| compound | space group | case | method | remark | surface energy γ [J m-2] |
|---|---|---|---|---|---|
| (001) α-CsReO4 surface | - | 11.0 Å thick | r²SCAN | - | 0.15 |
| YbPd2Si (ytterbium palladium silicide) | #62 | (010) slab, 3.4 Å thick | GGA-PBEsol | - | 1.73 |
| Sc2RuCo | P4/mmm | (110) surface, 11.1 Å film | GGA-PBEsol | - | 2.05 |
| Hf2Zr2C3 (hafnium zirconium carbide) | #2 | (001) slab, 5.6 Å thick | HSE | doubtful: it includes the strain energy of another functional's geometry | 2.20 |
| ZrNbSb (zirconium niobium antimonide) | #139 | (001) slab, 22.3 Å thick | mBEEF | doubtful: it includes the strain energy of another functional's geometry | 0.97 |
| Cd2ZnSe3 | Imm2 | (010) surface, 12.6 Å film | r²SCAN | - | 0.37 |
| BaPt4Si4 | I4/m | (100) surface, 12.7 Å film | HSE | doubtful: it includes the strain energy of another functional's geometry | 1.31 |
| (11-20) ordered AlP0.75As0.25 surface | #156 | 9.7 Å thick | revTPSS | doubtful: it includes the strain energy of another functional's geometry | 0.78 |
| (100) intermetallic LaYBi surface | #129 | 6.9 Å thick | HSE | doubtful: it includes the strain energy of another functional's geometry | 0.95 |
| VTa2NbC4 (vanadium tantalum niobium carbide) | #160 | (11-20) slab, 7.7 Å thick | HSE | doubtful: it includes the strain energy of another functional's geometry | 3.38 |
| Sc3HfSn2C2 (scandium hafnium tin carbide) | #156 | (11-20) slab, 8.3 Å thick | r²SCAN | - | 1.79 |
| Pd3Ag | P63/mmc | (0001) surface, 6.9 Å film | GGA-PBEsol | - | 1.44 |
| (110) intermetallic Mn2CoZn surface | #216 | 6.0 Å thick | r²SCAN | doubtful: it includes the strain energy of another functional's geometry | 2.08 |
| BeCd3S4 (beryllium cadmium sulfide) | #121 | (100) slab, 8.4 Å thick | HSEsol | doubtful: it includes the strain energy of another functional's geometry | 1.19 |
| (010) intermetallic Co6GaAl5 surface | #65 | 6.0 Å thick | GGA-PBEsol | - | 2.43 |
| (001) ordered K0.5Na0.5RuO3 surface | #15 | 13.7 Å thick | GGA-PBEsol | not the ground state | 0.33 |